Simulation summary

Task: estimate the r2SCAN ΔSCF on r2SCAN+rVV10 geometries result for a Cl atom (bonded to Si; one of 2 alike) of intact adsorbed SiCl4 on hydroxylated MgO(111), with 13.1 bridging OH per nm² (coverage 1.09 per nm²) (remark: not checked against measurements; a bond of the surface opens).
Answer: core-level Cl 2p3/2 binding-energy shift (relative to Cl bonded to Si in gaseous SiCl4) -4.44 eV, initial-state part of the Cl 2p3/2 shift (relative to Cl bonded to Si in gaseous SiCl4) -3.43 eV and final-state (screening) part of the Cl 2p3/2 shift (relative to Cl bonded to Si in gaseous SiCl4) -1.01 eV

Task: estimate the r2SCAN ΔSCF on r2SCAN+rVV10 geometries result for a Cl atom (bonded to Ru of the surface) of intact adsorbed SnCl4 on bare RuAl(110) (coverage 1.00 per nm²) (remark: not checked against measurements; partly dissociated, with a bond stretched by over 18%; at best metastable, as a reacted form is lower).
Answer: core-level Cl 2p3/2 binding-energy shift (relative to Cl bonded to Sn in gaseous SnCl4, after adding the adsorbate-free surface's work function) -4.02 eV, initial-state part of the Cl 2p3/2 shift (relative to Cl bonded to Sn in gaseous SnCl4, after adding the adsorbate-free surface's work function) -1.21 eV and final-state (screening) part of the Cl 2p3/2 shift (relative to Cl bonded to Sn in gaseous SnCl4, after adding the adsorbate-free surface's work function) -2.81 eV

Task: estimate the r2SCAN ΔSCF on r2SCAN+rVV10 geometries result for a Cl atom (bonded to Si of the surface) of reacted SiMeCl3 (split into CH3Cl2Si (on Ni and Si) and Cl (on Si)) on clean NiSi(010) (Pnma setting, b the shortest axis) (coverage 0.89 per nm²) (remark: not checked against measurements; the thin slab distorts; the surface is metastable, as it has a lower form; other products may be lower).
Answer: core-level Cl 2p3/2 binding-energy shift (relative to Cl bonded to Si in gaseous SiMeCl3, after adding the adsorbate-free surface's work function) -2.82 eV, initial-state part of the Cl 2p3/2 shift (relative to Cl bonded to Si in gaseous SiMeCl3, after adding the adsorbate-free surface's work function) -0.16 eV and final-state (screening) part of the Cl 2p3/2 shift (relative to Cl bonded to Si in gaseous SiMeCl3, after adding the adsorbate-free surface's work function) -2.66 eV

Q: What does PBEsol ΔSCF on r2SCAN+rVV10 geometries give for a Cl atom (bonded to 3 Pt of the surface) of the adsorbed product of the step HfCl4 → HfCl3* + Cl* on bare Pt(111) (coverage 0.94 per nm²) (remark: not checked against measurements; the program warned about the relaxation's electronic state; the product may have lower forms)?
A: The core-level Cl 2p3/2 binding-energy shift (relative to Cl bonded to Hf in gaseous HfCl4, after adding the adsorbate-free surface's work function) is -1.69 eV.

Q: What does r2SCAN ΔSCF on r2SCAN+rVV10 geometries give for a Cl atom (in ClMoO2; bonded to Mo) of the adsorbed product of the step MoO2Cl2 → MoO2Cl* + Cl* on p(2×2) asymmetric-dimer reconstruction of clean Ge(100) (coverage 0.78 per nm²) (remark: not checked against measurements; the product may have lower forms; less sure, as electrons probably drifted into a level that the hole pulls down)?
A: The core-level Cl 2p3/2 binding-energy shift (relative to Cl bonded to Mo in gaseous MoO2Cl2) is -3.07 eV and the final-state (screening) part of the Cl 2p3/2 shift (relative to Cl bonded to Mo in gaseous MoO2Cl2) is -2.25 eV.

Q: What does PBEsol ΔSCF on r2SCAN+rVV10 geometries give for a Cl atom (in Cl3Hf; bonded to Hf, and to Ga of the surface; one of 2 alike) of the adsorbed product of the step HfCl4 → HfCl3* + Cl* on clean (010) surface of β-Ga$_{2}$O$_{3}$ (coverage 0.73 per nm²) (remark: not checked against measurements; the surface is metastable, as it has a lower form; the product may have lower forms)?
A: The core-level Cl 2p3/2 binding-energy shift (relative to Cl bonded to Hf in gaseous HfCl4) is -0.86 eV.

Task: estimate the PBEsol ΔSCF on r2SCAN+rVV10 geometries result for a Cl atom (in Cl4Ta; bonded to Ta, and to Ru of the surface; one of 3 alike) of the adsorbed product of the step TaCl5 → TaCl4* + Cl* on pristine ruthenium (0001) substrate (coverage 0.99 per nm²) (remark: not checked against measurements; the product may have lower forms).
Answer: core-level Cl 2p3/2 binding-energy shift (relative to Cl bonded to Ta in gaseous TaCl5, the mean over its unlike such atoms, after adding the adsorbate-free surface's work function) -1.91 eV

Q: What does r2SCAN ΔSCF on r2SCAN+rVV10 geometries give for a Cl atom (bonded to Si; accepting 2 H bonds from O) of intact adsorbed SiH2Cl2 on amorphous InGaZnO$_{4}$ with a surface OH density of 6.9 nm⁻² (coverage 0.86 per nm²) (remark: not checked against measurements; one small patch, and a learned potential made the glass; the surface is metastable, as it has a lower form; at best metastable, as a reacted form is lower)?
A: The core-level Cl 2p3/2 binding-energy shift (relative to Cl bonded to Si in gaseous SiH2Cl2) is -2.98 eV, the initial-state part of the Cl 2p3/2 shift (relative to Cl bonded to Si in gaseous SiH2Cl2) is -1.53 eV and the final-state (screening) part of the Cl 2p3/2 shift (relative to Cl bonded to Si in gaseous SiH2Cl2) is -1.45 eV.

Q: What does RPBE ΔSCF on r2SCAN+rVV10 geometries give for a Cl atom (bonded to Si and Co of the surface) of reacted SiMeCl3 (split into CH3Cl2Si (on Co and Si) and Cl (on Co and Si)) on clean CoSi$_{2}$(111) surface with Si–Co–Si trilayer termination (coverage 0.91 per nm²) (remark: not checked against measurements; other products may be lower)?
A: The core-level Cl 2p3/2 binding-energy shift (relative to Cl bonded to Si in gaseous SiMeCl3, after adding the adsorbate-free surface's work function) is -2.25 eV.

Task: estimate the PBEsol ΔSCF on r2SCAN+rVV10 geometries result for a Cl atom (bonded to Ti; one of 2 alike) of intact adsorbed TiCl4 on pristine aluminum (111) substrate (coverage 0.91 per nm²) (remark: not checked against measurements).
Answer: core-level Cl 2p3/2 binding-energy shift (relative to Cl bonded to Ti in gaseous TiCl4, after adding the adsorbate-free surface's work function) -3.83 eV

Task: estimate the HSE06 ΔSCF on r2SCAN+rVV10 geometries result for a Cl atom (in C2H6ClSi; bonded to Si; accepting 2 H bonds from O) of the adsorbed product of the step O-H* + SiMe3Cl → O-SiMe2Cl* + CH4 on α-cristobalite SiO$_{2}$(101) surface with 4.9 single silanol groups per nm² (coverage 0.61 per nm²) (remark: not checked against measurements; the product may have lower forms).
Answer: core-level Cl 2p3/2 binding-energy shift (relative to Cl bonded to Si in gaseous SiMe3Cl) 0.58 eV

Q: What does PBEsol ΔSCF on r2SCAN+rVV10 geometries give for a Cl atom (bonded to Si of the surface; Cl-surface Si 2.08 Å) of reacted Cl2 (split into 2 × Cl (on Si)) on dimerized Si(100) (2×1) with a monolayer of Cl, one on each dimer atom (coverage 0.85 per nm²) (remark: not checked against measurements; other products may be lower)?
A: The core-level Cl 2p3/2 binding-energy shift (relative to Cl bonded to Cl in gaseous Cl2) is -3.55 eV.

Task: estimate the r2SCAN ΔSCF on r2SCAN+rVV10 geometries result for a Cl atom (bonded to 3 Ir of the surface) of reacted SiMe2Cl2 (split into C2H6ClSi (on Ir) and Cl (on Ir)) on bare Ir(111) (coverage 0.98 per nm²) (remark: not checked against measurements; other products may be lower).
Answer: core-level Cl 2p3/2 binding-energy shift (relative to Cl bonded to Si in gaseous SiMe2Cl2, after adding the adsorbate-free surface's work function) -1.48 eV, initial-state part of the Cl 2p3/2 shift (relative to Cl bonded to Si in gaseous SiMe2Cl2, after adding the adsorbate-free surface's work function) 2.20 eV and final-state (screening) part of the Cl 2p3/2 shift (relative to Cl bonded to Si in gaseous SiMe2Cl2, after adding the adsorbate-free surface's work function) -3.68 eV

Q: What does r2SCAN ΔSCF on r2SCAN+rVV10 geometries give for a Cl atom (bonded to Hf; accepting an H bond from O; one of 4 alike) of intact adsorbed HfCl4 on TiN(111) with a complete O monolayer at the would-be N positions and 1/3 ML of H bound to O (coverage 1.08 per nm²) (remark: not checked against measurements; an idealized termination)?
A: The core-level Cl 2p3/2 binding-energy shift (relative to Cl bonded to Hf in gaseous HfCl4, after adding the adsorbate-free surface's work function) is -3.95 eV, the initial-state part of the Cl 2p3/2 shift (relative to Cl bonded to Hf in gaseous HfCl4, after adding the adsorbate-free surface's work function) is -2.39 eV and the final-state (screening) part of the Cl 2p3/2 shift (relative to Cl bonded to Hf in gaseous HfCl4, after adding the adsorbate-free surface's work function) is -1.56 eV.

Task: estimate the r2SCAN ΔSCF on r2SCAN+rVV10 geometries result for a Cl atom (bonded to Mo; one of 2 alike) of intact adsorbed MoO2Cl2 on AlN(0001) slab with a mixed top termination of 75% Al–NH$_{2}$ and 25% Al–NH$_{3}$ (coverage 1.00 per nm²) (remark: not checked against measurements; the slab has an unscreened polarization field; less sure, as electrons probably drifted into a level that the hole pulls down).
Answer: core-level Cl 2p3/2 binding-energy shift (relative to Cl bonded to Mo in gaseous MoO2Cl2) -3.69 eV and final-state (screening) part of the Cl 2p3/2 shift (relative to Cl bonded to Mo in gaseous MoO2Cl2) -1.40 eV

Q: What does r2SCAN ΔSCF on r2SCAN+rVV10 geometries give for a Cl atom (bonded to H, and to Rh of the surface) of intact adsorbed HCl on pristine rhodium (111) substrate (coverage 1.01 per nm²) (remark: not checked against measurements; at best metastable, as a reacted form is lower)?
A: The core-level Cl 2p3/2 binding-energy shift (relative to Cl bonded to H in gaseous HCl, after adding the adsorbate-free surface's work function) is -1.87 eV, the initial-state part of the Cl 2p3/2 shift (relative to Cl bonded to H in gaseous HCl, after adding the adsorbate-free surface's work function) is 1.79 eV and the final-state (screening) part of the Cl 2p3/2 shift (relative to Cl bonded to H in gaseous HCl, after adding the adsorbate-free surface's work function) is -3.66 eV.